Computed values

At the HSE06 level, a Si atom (bonded to 4 Si at 2.34 to 2.35 Å; 2.6 Å from the defect's centre; 6.5 Å into the Si0.75Ge0.25 from the interface) at interstitial H (charge -1; 8.5 Å into the Si0.75Ge0.25 from the interface) in a stack of SiO2 on Si0.75Ge0.25(110) biaxially strained to the Si lattice constant (remark: one small model of the interface) shows an intrinsic-atomic-orbital (IAO) charge of Si (ground state) of -0.02 e.
According to HSE06, a Si atom (bonded to 4 C at 1.78 to 1.94 Å; 1.8 Å from the defect's centre; 1.3 Å into the 4H-SiC from the interface at the C face (000-1) of 4H-SiC) at a C dangling bond (backed by three Si) (charge -1; 0.8 Å into the 4H-SiC from the interface at the C face (000-1) of 4H-SiC) in a stack of polar-face SiO2/4H-SiC interface model 2 (remark: one small model of the interface) has an intrinsic-atomic-orbital (IAO) charge of Si (ground state) of 1.05 e.
According to HSE06, a Si atom (bonded to 1 O at 1.66 Å and 2 Si at 2.35 Å; 0.0 Å from the defect's centre; 0.4 Å into the Si from the Si/SiO2 interface at the channel's lower face) at a Si dangling bond (backed by two Si and one O) (charge 0; spin moment 1 μB; 0.4 Å into the Si from the Si/SiO2 interface at the channel's lower face) in a stack of HfO2 on Si(001) with a nitrided SiO2 interfacial layer (remark: one small model of the interface) has an intrinsic-atomic-orbital (IAO) charge of Si (ground state) of 0.53 e.
According to HSE06, a Si atom (bonded to 1 O at 1.67 Å, 1 N at 1.78 Å and 2 Si at 2.37 to 2.40 Å; 0.7 Å into the Si from the interface) in a stack of Si(001)–Si4O5N2 interface (remark: one small model of the interface) has an intrinsic-atomic-orbital (IAO) charge of Si (ground state) of 0.94 e.